DFT results

Formula; System; Method; Remark; Result
amorphous 5:1:6 indium-gallium-zinc oxide; "Zn atom (neighbours O at 1.98, 2.00, 2.02 and 2.07 Å; nearest metal Zn at 2.71 Å; 1.96 Å from the defect) at an O vacancy (charge +1; the missing O was bonded to 1 In, 1 Ga and 2 Zn; nearest metals Ga at 1.9 Å, In at 2.0 Å, Zn at 2.0 Å, Zn at 2.8 Å and Zn at 2.9 Å)"; r2SCAN; "a learned potential made the glass; it may ionize in a larger cell; this form is never the stable one in HSE06"; "local s spin magnetization inside the PAW sphere 0.007 electrons; p-electron spin moment of the atom within its PAW sphere 0.008 electrons; d-orbital spin population in the atom's PAW sphere 0.011 electrons"
amorphous In-Ga-Zn oxide (In:Ga:Zn = 1:1:4); "O atom (neighbours Ga at 1.82 Å (which has 3 O), Ga at 1.89 Å (4 O), Zn at 2.03 Å (5 O); 2.74 Å from the defect) at an O vacancy (charge +1; the missing O was bonded to 1 In, 1 Ga and 1 Zn; nearest metals Ga at 1.7 Å, In at 2.1 Å, Zn at 2.4 Å, In at 3.5 Å and In at 3.5 Å)"; LAK on r2SCAN geometries; "a learned potential made the glass; it may ionize in a larger cell; this form is never the stable one in HSE06"; "local s spin magnetization inside the PAW sphere 0.010 electrons; p-electron spin moment of the atom within its PAW sphere 0.058 electrons"
low-density amorphous InGaZnO4 (5.24 g/cm³); "In atom (neighbours O at 2.05, 2.11, 2.14, 2.16 and 2.48 Å; nearest metal Ga at 3.05 Å; 6.65 Å from the defect) at an O vacancy holding one H (charge 0; as H on metal; the missing O was bonded to 1 In, 1 Ga and 1 Zn; nearest metals Zn at 1.9 Å, In at 2.3 Å, Ga at 3.2 Å, In at 3.7 Å and In at 3.8 Å)"; LAK on r2SCAN geometries; "a learned potential made the glass; it may ionize in a larger cell; this form is never the stable one in HSE06"; "local s spin magnetization inside the PAW sphere 0.017 electrons; p-electron spin moment of the atom within its PAW sphere 0.002 electrons; d-orbital spin population in the atom's PAW sphere 0.000 electrons"
amorphous In-Ga oxide (In:Ga = 1:5); "O atom (neighbours Ga at 1.89 Å (which has 3 O), Ga at 1.92 Å (4 O), In at 2.24 Å (6 O); 2.03 Å from the defect) at an O vacancy holding one H (charge 0; as H on metal; the missing O was bonded to 3 Ga; nearest metals Ga at 1.6 Å, Ga at 1.9 Å, Ga at 2.3 Å, Ga at 3.4 Å and Ga at 3.6 Å)"; HSE06 on r2SCAN geometries; "a learned potential made the glass; this form is never the stable one in HSE06"; "local s spin magnetization inside the PAW sphere 0.007 electrons; p-electron spin moment of the atom within its PAW sphere 0.066 electrons"
amorphous 3:2:1 indium-gallium-zinc oxide; "H atom (neighbours Ga at 1.66 Å (which has 3 O), In at 2.40 Å (4 O); nearest O at 2.79 and 2.80 Å) at an O vacancy holding one H (charge 0; as H on metal; the missing O was bonded to 2 In, 1 Ga and 1 Zn; nearest metals Ga at 1.9 Å, In at 2.4 Å, Zn at 2.5 Å, In at 2.6 Å and In at 3.6 Å)"; LAK on r2SCAN geometries; "a learned potential made the glass; it may ionize in a larger cell; this form is never the stable one in HSE06"; local s spin magnetization inside the PAW sphere 0.031 electrons
gallium zinc oxide (amorphous, 1 Ga per 2 Zn); "Zn atom (neighbours O at 1.93, 1.97 and 2.02 Å; H at 2.25 Å; nearest metal Zn at 2.89 Å; 2.18 Å from the defect) at an O vacancy holding one H (charge 0; as H on metal; the missing O was bonded to 1 Ga and 3 Zn; nearest metals Ga at 1.8 Å, Zn at 2.1 Å, Zn at 2.2 Å, Zn at 3.0 Å and Ga at 3.3 Å)"; HSE06 on r2SCAN geometries; "a learned potential made the glass; this form is never the stable one in HSE06"; "local s spin magnetization inside the PAW sphere 0.020 electrons; p-electron spin moment of the atom within its PAW sphere 0.015 electrons; d-orbital spin population in the atom's PAW sphere 0.013 electrons"
amorphous In-Ga-Zn oxide (In:Ga:Zn = 1:3:2); "Ga atom (neighbours O at 1.82, 1.92 and 1.95 Å; H at 1.95 Å; nearest metal Zn at 2.70 Å; 1.69 Å from the defect) with the most spin in its sphere at an O vacancy holding one H (charge 0; as H on metal; the missing O was bonded to 2 Ga and 1 Zn; nearest metals Ga at 1.7 Å, Zn at 1.9 Å, Ga at 1.9 Å, Ga at 2.9 Å and Zn at 3.5 Å)"; LAK on r2SCAN geometries; "a learned potential made the glass; this form is never the stable one in HSE06"; "local s spin magnetization inside the PAW sphere 0.119 electrons; p-electron spin moment of the atom within its PAW sphere 0.103 electrons; d-orbital spin population in the atom's PAW sphere 0.008 electrons"
gallium zinc oxide (amorphous, 1 Ga per 5 Zn); "O atom (neighbours Ga at 1.85 Å (which has 3 O), Zn at 1.95 Å (4 O), Zn at 1.95 Å (3 O); 2.36 Å from the defect) at an O vacancy holding one H (charge 0; as H on metal; the missing O was bonded to 1 Ga and 3 Zn; nearest metals Ga at 1.7 Å, Zn at 2.0 Å, Zn at 2.0 Å, Zn at 2.2 Å and Zn at 3.1 Å)"; r2SCAN; "a learned potential made the glass; this form is never the stable one in HSE06"; "local s spin magnetization inside the PAW sphere 0.004 electrons; p-electron spin moment of the atom within its PAW sphere 0.044 electrons"
amorphous In-Ga-Zn oxide (In:Ga:Zn = 1:3:6); "In atom (neighbours O at 2.09, 2.12, 2.16, 2.24 and 2.27 Å; nearest metal Ga at 2.87 Å; 3.78 Å from the defect) at an O vacancy (charge +1; the missing O was bonded to 2 Ga and 1 Zn; nearest metals Ga at 1.7 Å, Ga at 1.7 Å, Zn at 2.0 Å, Zn at 3.1 Å and Zn at 3.5 Å)"; LAK on r2SCAN geometries; "a learned potential made the glass; this form is never the stable one in HSE06"; "local s spin magnetization inside the PAW sphere 0.004 electrons; p-electron spin moment of the atom within its PAW sphere 0.002 electrons; d-orbital spin population in the atom's PAW sphere 0.000 electrons"
amorphous 1:4:1 indium-gallium-zinc oxide; "Zn atom (neighbours O at 1.90, 1.92, 2.00 and 2.23 Å; H at 1.76 Å; nearest metal Zn at 2.82 Å; 1.76 Å from the defect) at interstitial H (charge 0; as H on metal; nearest metals Zn at 1.7 Å, Zn at 1.8 Å, Ga at 2.9 Å, Ga at 3.0 Å and In at 3.1 Å)"; LAK on r2SCAN geometries; "a learned potential made the glass; the structure isn't a minimum in HSE06; this form is never the stable one in HSE06"; "local s spin magnetization inside the PAW sphere -0.010 electrons; p-electron spin moment of the atom within its PAW sphere 0.008 electrons; d-orbital spin population in the atom's PAW sphere 0.066 electrons"
gallium zinc oxide (amorphous, 5 Ga per 1 Zn); "Zn atom (neighbours O at 2.01, 2.04, 2.05, 2.06 and 2.12 Å; nearest metal Ga at 2.93 Å; 5.01 Å from the defect) at an O vacancy (charge +1; the missing O was bonded to 2 Ga and 1 Zn; nearest metals Ga at 1.8 Å, Zn at 2.0 Å, Ga at 2.7 Å, Ga at 3.2 Å and Ga at 3.7 Å)"; HSE06 on r2SCAN geometries; "a learned potential made the glass; this form is never the stable one in HSE06"; "local s spin magnetization inside the PAW sphere 0.002 electrons; p-electron spin moment of the atom within its PAW sphere 0.002 electrons; d-orbital spin population in the atom's PAW sphere 0.001 electrons"
amorphous In-Zn oxide (In:Zn = 1:2); "O atom (neighbours Zn at 1.96 Å (which has 4 O), Zn at 2.01 Å (4 O), In at 2.09 Å (4 O), In at 2.35 Å (5 O); 2.66 Å from the defect) at an O vacancy (charge +1; the missing O was bonded to 2 In and 2 Zn; nearest metals In at 2.0 Å, Zn at 2.1 Å, In at 2.2 Å, Zn at 2.9 Å and Zn at 3.5 Å)"; HSE06 on r2SCAN geometries; "a learned potential made the glass; it may ionize in a larger cell; this form is never the stable one in HSE06"; "local s spin magnetization inside the PAW sphere 0.006 electrons; p-electron spin moment of the atom within its PAW sphere 0.036 electrons"
amorphous In-Ga-Zn oxide (In:Ga:Zn = 2:3:1); "Ga atom (neighbours O at 1.88, 1.89 and 1.90 Å; nearest metal Ga at 3.02 Å; 2.08 Å from the defect) with the most spin in its sphere at an O vacancy holding two H (charge +1; as H2; the missing O was bonded to 1 In, 2 Ga and 1 Zn; nearest metals Ga at 2.1 Å, Ga at 2.3 Å, In at 2.4 Å, Zn at 2.8 Å and Ga at 3.4 Å)"; LAK on r2SCAN geometries; "a learned potential made the glass; this form is never the stable one in HSE06"; "local s spin magnetization inside the PAW sphere 0.130 electrons; p-electron spin moment of the atom within its PAW sphere 0.109 electrons; d-orbital spin population in the atom's PAW sphere 0.003 electrons"
amorphous 1:1:2 indium-gallium-zinc oxide; "O atom (neighbours Ga at 1.91 Å (which has 4 O), Zn at 1.93 Å (3 O), Zn at 2.17 Å (4 O), In at 2.58 Å (6 O); 2.42 Å from the defect) at interstitial H (charge 0; as H on metal; nearest metals Zn at 1.8 Å, Zn at 1.8 Å, Ga at 2.5 Å, Zn at 2.9 Å and Zn at 3.0 Å)"; LAK on r2SCAN geometries; "a learned potential made the glass; the structure isn't a minimum in HSE06; this form is never the stable one in HSE06"; "local s spin magnetization inside the PAW sphere 0.004 electrons; p-electron spin moment of the atom within its PAW sphere 0.098 electrons"
indium gallium oxide (amorphous, 2 In per 1 Ga); "Ga atom (neighbours O at 1.87, 1.88, 1.90 and 1.91 Å; nearest metal In at 3.14 Å; 4.4 Å from the defect) at an O vacancy (charge +1; the missing O was bonded to 4 In; nearest metals In at 2.1 Å, In at 2.2 Å, In at 2.3 Å, In at 2.7 Å and Ga at 3.6 Å)"; LAK on r2SCAN geometries; "a learned potential made the glass; this form is never the stable one in HSE06"; "local s spin magnetization inside the PAW sphere 0.003 electrons; p-electron spin moment of the atom within its PAW sphere 0.003 electrons; d-orbital spin population in the atom's PAW sphere 0.001 electrons"
indium zinc oxide (amorphous, 5 In per 1 Zn); "O atom (neighbours Zn at 1.96 Å (which has 4 O), In at 2.14 Å (5 O), In at 2.20 Å (5 O), In at 2.30 Å (4 O); 4.06 Å from the defect) at an O vacancy (charge +1; the missing O was bonded to 3 In; nearest metals In at 2.3 Å, In at 2.4 Å, In at 2.8 Å, In at 3.0 Å and In at 3.2 Å)"; HSE06 on r2SCAN geometries; "a learned potential made the glass; it may ionize in a larger cell; this form is never the stable one in HSE06"; "local s spin magnetization inside the PAW sphere 0.008 electrons; p-electron spin moment of the atom within its PAW sphere 0.036 electrons"
amorphous 3:1:2 indium-gallium-zinc oxide; "In atom (neighbours O at 2.06, 2.16, 2.19, 2.27, 2.36 and 2.60 Å; nearest metal In at 3.40 Å; 4.03 Å from the defect) at an O vacancy (charge +1; the missing O was bonded to 1 In, 1 Ga and 2 Zn; nearest metals In at 1.8 Å, Zn at 2.2 Å, Zn at 2.6 Å, Ga at 3.0 Å and Ga at 3.6 Å)"; r2SCAN; "a learned potential made the glass; this form is never the stable one in HSE06"; "local s spin magnetization inside the PAW sphere 0.002 electrons; p-electron spin moment of the atom within its PAW sphere 0.000 electrons; d-orbital spin population in the atom's PAW sphere 0.000 electrons"
amorphous In-Zn oxide (In:Zn = 1:3); "Zn atom (neighbours O at 1.92, 1.96, 1.99 and 2.04 Å; nearest metal Zn at 2.62 Å; 2.15 Å from the defect) at an O vacancy (charge +1; the missing O was bonded to 1 In and 3 Zn; nearest metals In at 1.9 Å, Zn at 2.2 Å, Zn at 2.5 Å, Zn at 2.5 Å and In at 3.3 Å)"; r2SCAN; "a learned potential made the glass; it may ionize in a larger cell; this form is never the stable one in HSE06"; "local s spin magnetization inside the PAW sphere 0.002 electrons; p-electron spin moment of the atom within its PAW sphere 0.003 electrons; d-orbital spin population in the atom's PAW sphere 0.010 electrons"
gallium zinc oxide (amorphous, 1 Ga per 1 Zn); "Zn atom (neighbours O at 2.03, 2.03, 2.03 and 2.18 Å; H at 1.81 Å; nearest metal Ga at 3.03 Å; 1.81 Å from the defect) at interstitial H (charge 0; as H on metal; nearest metals Zn at 1.7 Å, Zn at 1.8 Å, Ga at 3.2 Å, Ga at 3.3 Å and Ga at 3.3 Å)"; HSE06 on r2SCAN geometries; "a learned potential made the glass; the structure isn't a minimum in HSE06; this form is never the stable one in HSE06"; "local s spin magnetization inside the PAW sphere 0.002 electrons; p-electron spin moment of the atom within its PAW sphere 0.016 electrons; d-orbital spin population in the atom's PAW sphere 0.037 electrons"
gallium zinc oxide (amorphous, 2 Ga per 1 Zn); "Zn atom (neighbours O at 1.91, 1.93, 2.02 and 2.04 Å; nearest metal Ga at 3.05 Å; 4.2 Å from the defect) at an O vacancy holding one H (charge 0; as H on metal; the missing O was bonded to 3 Ga; nearest metals Ga at 1.5 Å, Ga at 2.0 Å, Ga at 2.7 Å, Zn at 2.8 Å and Zn at 3.4 Å)"; LAK on r2SCAN geometries; "a learned potential made the glass; this form is never the stable one in HSE06"; "local s spin magnetization inside the PAW sphere 0.004 electrons; p-electron spin moment of the atom within its PAW sphere 0.002 electrons; d-orbital spin population in the atom's PAW sphere 0.002 electrons"
amorphous In-Ga-Zn oxide (In:Ga:Zn = 2:1:3); "O atom (neighbours Ga at 1.83 Å (which has 4 O), Zn at 1.95 Å (4 O), In at 2.10 Å (6 O); H at 2.20 Å; 2.2 Å from the defect) at interstitial H (charge 0; as H on metal; nearest metals Zn at 1.8 Å, Zn at 1.9 Å, Zn at 2.6 Å, Ga at 2.6 Å and Zn at 3.0 Å)"; HSE06 on r2SCAN geometries; "a learned potential made the glass; the structure isn't a minimum in HSE06; this form is never the stable one in HSE06"; "local s spin magnetization inside the PAW sphere 0.003 electrons; p-electron spin moment of the atom within its PAW sphere 0.085 electrons"
amorphous 2:1:2 indium-gallium-zinc oxide; "In atom (neighbours O at 2.05, 2.13, 2.15, 2.17 and 2.23 Å; nearest metal Ga at 2.89 Å; 2.36 Å from the defect) at an O vacancy (charge +1; the missing O was bonded to 3 In and 1 Ga; nearest metals Ga at 1.8 Å, In at 2.4 Å, In at 2.4 Å, In at 2.5 Å and Ga at 3.6 Å)"; LAK on r2SCAN geometries; "a learned potential made the glass; this form is never the stable one in HSE06"; "local s spin magnetization inside the PAW sphere 0.001 electrons; p-electron spin moment of the atom within its PAW sphere -0.001 electrons; d-orbital spin population in the atom's PAW sphere 0.003 electrons"
amorphous In-Ga oxide (In:Ga = 1:1); "In atom (neighbours O at 2.07, 2.13, 2.14, 2.31, 2.40 and 2.44 Å; nearest metal In at 3.11 Å; 4.79 Å from the defect) at an O vacancy (charge +1; the missing O was bonded to 3 In; nearest metals In at 2.0 Å, In at 2.0 Å, In at 2.4 Å, Ga at 3.2 Å and In at 3.5 Å)"; HSE06 on r2SCAN geometries; "a learned potential made the glass; this form is never the stable one in HSE06"; "local s spin magnetization inside the PAW sphere 0.004 electrons; p-electron spin moment of the atom within its PAW sphere 0.003 electrons; d-orbital spin population in the atom's PAW sphere 0.001 electrons"
amorphous Ga2O3; "Ga atom (neighbours O at 1.82, 1.89 and 1.92 Å; nearest metal Ga at 3.10 Å; 1.92 Å from the defect) with the most spin in its sphere at an O vacancy (charge +1; the missing O was bonded to 3 Ga; nearest metals Ga at 1.9 Å, Ga at 2.0 Å, Ga at 2.2 Å, Ga at 3.1 Å and Ga at 3.3 Å)"; HSE06 on r2SCAN geometries; "a learned potential made the glass; this form is never the stable one in HSE06"; "local s spin magnetization inside the PAW sphere 0.141 electrons; p-electron spin moment of the atom within its PAW sphere 0.114 electrons; d-orbital spin population in the atom's PAW sphere 0.008 electrons"